## nitridated SiO2 on Si0.75Ge0.25(110) strained to Si, Si atom (bonded to 2 Si at 2.35 to 2.37 Å and 1 Ge at 2.42 Å; 0.0 Å from the defect's centre; 0.6 Å into the Si0.75Ge0.25 from the interface) at a Si dangling bond (backed by two Si and one Ge) (charge -1; 0.6 Å into the Si0.75Ge0.25 from the interface) in a stack
HSE06 ΔSCF results
remark: atoms' shifts narrowly missed their lab check; one small model of the interface; the frozen core made Si's shifts 12% too large in test molecules
Si 2p CLS vs. the mean BE in the defect-free Si0.75Ge0.25 interior: -1.42 eV